Computed values

## ZnCo2O4 (Fd-3m, No. 227), temperature: 300
Boltzmann equation in r2SCAN+U+rVV10 results
isotropic average of κ_ph (300 K, r²SCAN+U including dispersion interactions): 63.8 W/mK
smallest principal value of the lattice thermal conductivity tensor at 300 K from the Boltzmann transport equation with r²SCAN+U: 63.81 W/mK
r2SCAN+U Boltzmann-transport phonon thermal conductivity anisotropy factor (highest/lowest direction) at T = 300 K: 1.00
mean phonon Γ/ω at 300 K (r2SCAN+U BTE): 0.30 %
proportion of κ_lat due to intermode phonon tunnelling at 300 K (Boltzmann transport, r²SCAN+U): 1.00 %

## LuNiO3 (P21/c)
Boltzmann equation in r2SCAN+U results
remark: without scattering by spins
r2SCAN+U Boltzmann-transport phonon thermal conductivity anisotropy factor (highest/lowest direction) at T = 300 K: 1.17
smallest principal value of the lattice thermal conductivity tensor at 300 K from the Boltzmann transport equation with r²SCAN+U: 5.83 W/mK
κ_l,avg at T = 300 K from r²SCAN+U: 6.28 W/mK

## CaSn4Se5 (I4/m, No. 87)
r2SCAN+rVV10 results
volume per atom: 26.8 Å^3/atom

## WNiB (Pnma, No. 62)
r²SCAN results
formation energy per atom: -0.37 eV/atom

## BaCuSbF (P4/nmm, No. 129)
r2SCAN+rVV10 results
volume per atom: 22.4 Å^3/atom

## (2 2 -1) SrBi2O4 surface (C2/c, No. 15)
r2SCAN+rVV10 results
surface energy per unit area: 0.55 J m-2

## NdNOF4 (P2_1/m, No. 11)
r2SCANh results
formation energy per atom: -2.73 eV/atom

## Pt2TiO6 (P2/m)
HSE results
formation energy per atom: -1.33 eV/atom

## CdZnInOF5 (P2_1/c, No. 14)
r2SCAN+rVV10, without spin-orbit coupling, over all directions results
m_e*: 0.38 m0

## TlGeTe2 (P2_1/c, No. 14)
r2SCAN+rVV10 results
calculated electronic band gap: 0.39 eV

## BaYAlTiO6 (Pc, No. 7)
r²SCAN results
shear modulus μ: 77 GPa
E: 192 GPa

## Sr3Hg3Sb4 (I-43d), temperature: 300
derived from AMSET without the carriers' screening of phonons (r2SCAN's bands fitted to HSE06's, with spin-orbit coupling), and from the phonons' Boltzmann equation (r2SCAN) results
zT_max (n-type, 300 K, calculated κ_lat): 1.39

## (1 1 2) YMoN2 surface (Pnma, No. 62)
r²SCAN results
surface energy per unit area: 1.86 J m-2

## BaYInWO6 (R3m)
r²SCAN results
net spin moment: 0.00 μB per atom

## Co2AlSi2 (P-3m1, No. 164), gap: HSE06, wavelength: 193, period: 100, width: 30, height: 150
r2SCAN, with independent particles results
film refractive index at 193 nm: 2.62
extinction coefficient k of the film at 193 nm: 2.69

## LiBaN (Pnma, No. 62)
r2SCAN+rVV10 results
formation energy per atom: -0.56 eV/atom